{"formula": "HfSe2SnTe2", "sg": "#12", "xc": "MS0", "enthalpy of formation [eV atom⁻¹]": -0.6}
{"formula": "Cl6Cs2RbRh", "sg": "#225", "case": "shear strain of +4.5% between the [110] and [001] directions", "xc": "DD-r2SCANH", "calculated band-gap energy [eV]": 5.5}
{"formula": "Al3Ca2Ge4Sn", "sg": "#8", "xc": "DFT (LDA)", "remark": "doubtful: it includes the strain energy of another functional's geometry", "enthalpy of mixing ΔH_mix from the P-3m1 end members CaAl2Ge2 and CaSn2Ge2 [meV/atom]": 37.97}
{"formula": "InGaSe2", "sg": "P3m1", "case": "at 1.5 GPa", "xc": "HSE06+D3", "lowest zone-centre optic mode frequency (negative when imaginary) [cm⁻¹]": 20.71}
{"formula": "ordered Sc0.5In0.5N", "sg": "#160", "case": "ε_biax = -0.5% in the (0001) plane", "xc": "DFT-r2SCAN", "volume per atom [Å3/atom]": 15}
{"formula": "ordered In0.6Ga0.4As", "sg": "#160", "xc": "DFT-PBEsol", "enthalpy of formation [eV atom⁻¹]": -0.2}
{"formula": "ScSb2Se2S2Br", "sg": "C2/m", "xc": "SevenNet-0+D3(BJ) (machine-learned potential)", "lowest zone-centre optic mode frequency (negative when imaginary) [cm⁻¹]": 39.54}
{"formula": "Al4CdP4S", "sg": "#160", "xc": "DFT-PBEsol", "elastic-constant Debye temperature TD [K]": 435.1}
{"formula": "HfTiZr2N", "sg": "Pmmm", "xc": "DFT (LDA)", "DOS near EF (about ±0.4 eV) [states/eV per atom]": 0.906, "highest zone-center phonon frequency of the computed cell [cm⁻¹]": 586.4}
{"formula": "scandium disilicide", "sg": "#141", "case": "same cell size and shape as YSi2", "xc": "DFT-HSE06", "DOS near EF (about ±0.2 eV) [states/eV per atom]": 0.386}
{"formula": "ordered Sn0.5Ge1.5O3", "sg": "#146", "case": "under an applied pressure of 1 GPa", "xc": "rVV10", "volume per atom [Å3/atom]": 14}
{"formula": "CoFe4Ni", "sg": "#10", "xc": "DFT-HSE06", "calculated band-gap energy [eV]": 0.0}
{"formula": "Bi6Ca3Hf2Zr", "sg": "#12", "xc": "PET-OMAD-S (machine-learned potential)", "enthalpy of formation [eV atom⁻¹]": -0.5}
{"formula": "Ce3FeN", "sg": "#221", "xc": "DFT-PBEsol", "remark": "not the ground state", "enthalpy of formation [eV atom⁻¹]": -0.3}
{"formula": "BeHg3S3Te", "sg": "#160", "xc": "optB88-vdW", "enthalpy of mixing ΔH_mix from the P-43m end members BeHg3Te4 and BeHg3S4 [meV/atom]": 12.34}
{"formula": "Li4Zn4AsP3", "sg": "Cm", "xc": "DFT-r2SCAN", "calculated band-gap energy [eV]": 1.5}
{"formula": "O4PtRu", "sg": "#65", "xc": "DFT-HSE06", "remark": "without LO-TO splitting", "highest optical phonon frequency at Γ [cm⁻¹]": 776}
{"formula": "AsCl5Fr2", "sg": "#107", "case": "+1.5% biaxial (001) strain at constant perpendicular cell length", "xc": "DFT-r2SCAN", "remark": "doubtful: two programs disagree under PBEsol", "birefringence (ne − no)": -0.121}
{"formula": "Al3NPAs", "sg": "P3m1", "case": "-1% uniaxial strain along [1-100]", "xc": "CAM-B3LYP", "calculated band-gap energy [eV]": 2.9}
{"formula": "Ga2LaZn", "sg": "#166", "xc": "DFT-r2SCAN", "enthalpy of formation [eV atom⁻¹]": -0.6}
{"formula": "Ta4NbMo7", "sg": "I4/mmm", "xc": "DFT-r2SCAN", "remark": "doubtful", "enthalpy of mixing ΔH_mix from the P4/mmm end members TaMo2 and TaNb2 [meV/atom]": -33.78}
{"formula": "CGeSi2", "sg": "#42", "xc": "DFT-r2SCAN", "volume per atom [Å3/atom]": 16}
{"formula": "AlGaIn4N6", "sg": "#6", "case": "+2% axial strain in the [100] direction", "xc": "DFT-PBEsol", "lowest zone-centre optic mode frequency (negative when imaginary) [cm⁻¹]": 75.52}
{"formula": "Cu2RuW", "sg": "#119", "xc": "PET-OMat-S (machine-learned potential)", "arithmetic mean of the Voigt and Reuss shear moduli [GPa]": 71.18, "isotropic Young's modulus in the Voigt–Reuss–Hill (VRH) scheme [GPa]": 193.6, "single-crystal elastic constant C11 [GPa]": 266.9, "single-crystal elastic constant C12 [GPa]": 225.8, "single-crystal elastic constant C13 [GPa]": 183.4, "single-crystal elastic constant C33 [GPa]": 358.4}
{"formula": "Hg2MgS3", "sg": "#9", "case": "+1.2% axial strain in the [010] direction", "xc": "DFT-r2SCAN", "lowest zone-centre optic mode frequency (negative when imaginary) [cm⁻¹]": 22.25}
{"formula": "LiMg2AlTe4", "sg": "I-42m", "case": "at 1.5 GPa", "xc": "DFT-r2SCAN", "calculated minimum direct band gap [eV]": 2.940}
{"formula": "Lu4SnC2Sb", "sg": "P-6m2", "xc": "DFT-PBEsol", "enthalpy of formation [eV atom⁻¹]": -0.7}
{"formula": "Sc3CuAl2", "sg": "P4/mmm", "xc": "SevenNet-l3i5 (machine-learned potential)", "volume per atom [Å3/atom]": 19}
{"formula": "ordered In0.8Ga0.2As", "sg": "#44", "case": "-2% axial strain in the [100] direction", "xc": "DFT-r2SCAN", "first-shell As bond distance (max.) [Å]": 2.648, "strain averaged over the two transverse directions [%]": 0.517}
{"formula": "CuMnZn6", "sg": "#123", "case": "ε_biax = +1% in the (001) plane", "xc": "mTASK", "DOS near EF (about ±0.2 eV) [states/eV per atom]": 0.221, "spin polarisation near the Fermi level [%]": -18.85, "maximum local spin moment [Bohr magnetons]": 4.068}
{"formula": "SiS2", "sg": "P42/nmc", "xc": "r2SCAN+D3(BJ)", "highest zone-center phonon frequency of the computed cell [cm⁻¹]": 653.7}
{"formula": "AgNi7", "sg": "#225", "case": "same cell size and shape as Pd7Ag", "xc": "r2SCAN-L", "net magnetization [μB per atom]": 0.6}